Simulation summary

| Crystal | Functional | Remark | Result |
|---|---|---|---|
| Ba₂ZnAs₂(010)/MgO(100) interface | r2SCAN+rVV10 with HSE06 band edges | - | valence offset (film less substrate) 3.36 eV; conduction offset (film less substrate) -2.21 eV |
| AcH₂(110) on YGe(010) | r2SCAN+rVV10 | - | work of separation 1.56 J/m²; shortest distance across 2.30 Å; contact potential -0.81 eV |
| Ni(001) on top of rock salt-type MgO(001) | r2SCAN+rVV10 | - | spacing 2.35 Å |
| cubic CdS(110) on CdSnAs₂(110) | r2SCAN+rVV10 | - | work of separation 1.15 J/m²; shortest distance across 2.54 Å; interface dipole 0.22 eV |
| TaGe₂/GaAs(001) Schottky junction | r2SCAN with HSE06 band edges | this method failed a lab check: a barrier's change between two contacts on one III–V crystal; this method failed a lab check: a barrier's change between two nitrides or other such compounds on Si or Ge | electron barrier 0.62 eV; hole barrier 0.60 eV |
| Pm-3m Ca3PN(110) on F-43m ZnSe(110) | r2SCAN+rVV10 | - | work of separation 0.91 J/m²; shortest distance across 1.92 Å; interface dipole -2.14 eV |
| MgAs₄(100)/ZnSe(110) interface | r2SCAN+rVV10 with HSE06 band edges | - | valence offset (film less substrate) 1.03 eV; conduction offset (film less substrate) 0.09 eV |
| AlP(110)/In₂Ge₂O₇(110) interface | r2SCAN+rVV10 with HSE06 band edges | - | valence offset (film less substrate) 3.04 eV; conduction offset (film less substrate) 1.43 eV |
| CoAsS(010)/WO₃(001) interface | r2SCAN+rVV10 with HSE06 band edges | - | valence offset (film less substrate) 1.76 eV; conduction offset (film less substrate) 1.88 eV |
| Nb(110) on InGa₃N₄(010) [wurtzite (11-20)] | r2SCAN+rVV10 | this method failed a lab check: work of separation | work of separation 3.61 J/m² |
| Mo(110) on top of rock salt-type CaO(110) | r2SCAN+rVV10 | - | spacing 2.27 Å |
| amorphous SiO2/largely crystalline HfO2 with an oxide layer of 50% Hg and 50% Sn | r2SCAN with HSE06's opening | a learned potential made the glass | theoretical slab gap 3.079 eV |